Simulation summary

amorphous 1:4:1 indium-gallium-zinc oxide, O atom (bonded to 1 In and 2 Ga; 2.99 Å from the defect) at interstitial H (charge +1; as a hydroxyl; nearest metals Ga at 2.4 Å, Ga at 2.4 Å, Ga at 2.8 Å, Zn at 3.0 Å and Ga at 3.1 Å) / r2SCAN (remark: such values missed their lab check; a learned potential made the glass) / quadrupole coupling C_Q of ¹⁷O: 5.79 MHz / field-gradient asymmetry η: 0.16
amorphous 4:1:1 indium-gallium-zinc oxide, O atom (bonded to 2 In, 1 Ga and 1 Zn at 1.89 to 2.36 Å), no defects, quench #6 / r2SCAN (remark: such values missed their lab check; a learned potential made the glass) / quadrupole coupling C_Q of ¹⁷O: 2.46 MHz / field-gradient asymmetry η: 0.37
amorphous In-Ga-Zn oxide (In:Ga:Zn = 1:1:2), O atom (bonded to 1 In and 2 Ga; 3.76 Å from the defect) at interstitial H (charge -1; as H on metal; nearest metals Zn at 1.7 Å, Ga at 1.7 Å, Zn at 2.6 Å, Ga at 3.2 Å and In at 3.3 Å) / r2SCAN (remark: such values missed their lab check; a learned potential made the glass; usually not the lowest form at this charge; includes a lasting rearrangement of the glass) / quadrupole coupling C_Q of ¹⁷O: 5.41 MHz / field-gradient asymmetry η: 0.49
amorphous In-Zn oxide (In:Zn = 1:5), O atom (neighbours Zn at 1.91 Å (which has 2 O), Zn at 2.00 Å (4 O), Zn at 2.09 Å (4 O), In at 2.24 Å (6 O); 2.84 Å from the defect) at an O vacancy (charge 0; the missing O was bonded to 1 In and 3 Zn; nearest metals Zn at 1.3 Å, Zn at 1.5 Å, Zn at 2.1 Å, In at 2.6 Å and In at 3.4 Å) / LAK on r²SCAN geometries (remark: such values missed their lab check; a learned potential made the glass; includes a lasting rearrangement of the glass) / quadrupole coupling C_Q of ¹⁷O: -1.25 MHz / field-gradient asymmetry η: 0.47
non-crystalline Ga-Zn oxide of metal composition Ga:Zn = 1:2, O atom (bonded to 1 Ga and 2 Zn; to 1 Ga and 3 Zn without the defect; 3.46 Å from the defect) at interstitial H (charge -1; as a hydroxyl; nearest metals Zn at 2.2 Å, Zn at 2.4 Å, Zn at 2.5 Å, Zn at 2.6 Å and Zn at 2.7 Å) / HSE06 on r²SCAN geometries (remark: such values missed their lab check; a learned potential made the glass; metals trap two of the electrons, and in HSE06 such forms are almost never as stable as charge +1; includes a lasting rearrangement of the glass; the sign means little, as η is near 1) / quadrupole coupling C_Q of ¹⁷O: 3.63 MHz
non-crystalline In-Ga oxide of metal composition In:Ga = 1:5, O atom (bonded to 3 Ga; 3.85 Å from the defect) at an O vacancy (charge +2; the missing O was bonded to 3 Ga; nearest metals Ga at 1.9 Å, Ga at 1.9 Å, Ga at 2.0 Å, Ga at 3.5 Å and Ga at 3.6 Å) / HSE06 on r²SCAN geometries (remark: such values missed their lab check; a learned potential made the glass) / quadrupole coupling C_Q of ¹⁷O: 5.04 MHz
non-crystalline In-Zn oxide of metal composition In:Zn = 2:1, O atom (bonded to 2 In and 2 Zn; 3.03 Å from the defect) at interstitial H (charge -1; as a hydroxyl; nearest metals Zn at 2.4 Å, Zn at 2.7 Å, Zn at 2.7 Å, In at 2.8 Å and In at 2.9 Å) / LAK on r²SCAN geometries (remark: such values missed their lab check; a learned potential made the glass; it may ionize in a larger cell; metals trap two of the electrons, and in HSE06 such forms are almost never as stable as charge +1; includes a lasting rearrangement of the glass) / quadrupole coupling C_Q of ¹⁷O: -2.81 MHz
amorphous 3:1:1 indium-gallium-zinc oxide, O atom (bonded to 3 In; 3.83 Å from the defect) at an O vacancy (charge 0; the missing O was bonded to 4 In; nearest metals In at 1.8 Å, In at 1.9 Å, In at 2.3 Å, In at 2.8 Å and Zn at 3.8 Å) / LAK on r²SCAN geometries (remark: such values missed their lab check; a learned potential made the glass; the structure isn't a minimum in HSE06; includes a lasting rearrangement of the glass) / quadrupole coupling C_Q of ¹⁷O: 4.81 MHz
amorphous In-Zn oxide (In:Zn = 1:1), O atom (bonded to 1 In and 2 Zn at 1.84 to 2.09 Å), defect-free, quenched sample 5 / r2SCAN (remark: such values missed their lab check; a learned potential made the glass) / quadrupole coupling C_Q of ¹⁷O: 5.10 MHz / field-gradient asymmetry η: 0.59
amorphous In-Ga oxide (In:Ga = 2:1), O atom (bonded to 2 In and 1 Ga; 3.35 Å from the defect) at an O vacancy with one H 2.6 Å away (charge -1; as H on metal; the missing O was bonded to 3 In and 1 Ga; the metals nearest to the vacant site are In at 1.7 Å, Ga at 2.2 Å, In at 2.2 Å, Ga at 2.5 Å and Ga at 3.5 Å) / HSE06 on r²SCAN geometries (remark: such values missed their lab check; a learned potential made the glass; metals trap two of the electrons, and in HSE06 such forms are almost never as stable as charge +1) / quadrupole coupling C_Q of ¹⁷O: 4.80 MHz
non-crystalline Ga-Zn oxide of metal composition Ga:Zn = 1:1, O atom (bonded to 2 Ga and 1 Zn; 3.18 Å from the defect) at an O vacancy holding one H (charge +1; as H on metal; the missing O was bonded to 1 Ga and 3 Zn; nearest metals Zn at 1.7 Å, Zn at 2.0 Å, Ga at 2.1 Å, Zn at 2.9 Å and Ga at 3.4 Å) / r2SCAN (remark: such values missed their lab check; a learned potential made the glass) / quadrupole coupling C_Q of ¹⁷O: 5.37 MHz / field-gradient asymmetry η: 0.85
amorphous Ga-Zn oxide (Ga:Zn = 1:5), O atom (neighbours Zn at 1.77 Å (which has 2 O), Zn at 1.91 Å (4 O), Zn at 1.92 Å (4 O); 3.07 Å from the defect) at an O vacancy (charge +2; the missing O was bonded to 1 Ga and 2 Zn; nearest metals Ga at 1.8 Å, Zn at 2.1 Å, Zn at 2.5 Å, Zn at 3.2 Å and Zn at 3.6 Å) / LAK on r²SCAN geometries (remark: such values missed their lab check; a learned potential made the glass; the sign means little, as η is near 1) / quadrupole coupling C_Q of ¹⁷O: -3.45 MHz / field-gradient asymmetry η: 0.95
amorphous In-Ga-Zn oxide (In:Ga:Zn = 2:3:1), O atom (bonded to 1 In, 1 Ga and 1 Zn; 3.99 Å from the defect) at an O vacancy (charge +2; the missing O was bonded to 2 In and 1 Ga; nearest metals In at 1.7 Å, Ga at 2.1 Å, In at 2.5 Å, Ga at 2.8 Å and Zn at 3.0 Å) / HSE06 on r²SCAN geometries (remark: such values missed their lab check; a learned potential made the glass; includes a lasting rearrangement of the glass) / quadrupole coupling C_Q of ¹⁷O: -5.42 MHz
amorphous In-Ga-Zn oxide (In:Ga:Zn = 1:3:6), O atom (bonded to 1 In, 1 Ga and 2 Zn; 3.04 Å from the defect) at an O vacancy holding one H (charge +1; as H on metal; the missing O was bonded to 1 Ga and 2 Zn; nearest metals Zn at 1.8 Å, Ga at 1.8 Å, Ga at 2.8 Å, Zn at 2.9 Å and Zn at 3.4 Å) / HSE06 on r²SCAN geometries (remark: such values missed their lab check; a learned potential made the glass) / quadrupole coupling C_Q of ¹⁷O: 1.62 MHz
low-density amorphous InGaZnO$_4$ (4.75 g/cm³), O atom (bonded to 2 In and 2 Ga; 3.13 Å from the defect) at an O vacancy holding one H (charge -1; as H on metal; the missing O was bonded to 3 In; nearest metals In at 1.7 Å, In at 1.7 Å, In at 2.2 Å, Zn at 3.1 Å and Zn at 3.3 Å) / HSE06 on r²SCAN geometries (remark: such values missed their lab check; a learned potential made the glass; it may ionize in a larger cell; metals trap two of the electrons, and in HSE06 such forms are almost never as stable as charge +1) / quadrupole coupling C_Q of ¹⁷O: 2.09 MHz
non-crystalline Ga-Zn oxide of metal composition Ga:Zn = 5:1, O atom (bonded to 4 Ga; 3.78 Å from the defect) at an O vacancy holding two H (charge +2; as one H on metal and a hydroxyl; the missing O was bonded to 3 Ga; nearest metals Ga at 1.8 Å, Ga at 2.0 Å, Ga at 2.2 Å, Ga at 3.1 Å and Zn at 3.6 Å) / r2SCAN (remark: such values missed their lab check; a learned potential made the glass) / quadrupole coupling C_Q of ¹⁷O: 1.80 MHz / field-gradient asymmetry η: 0.82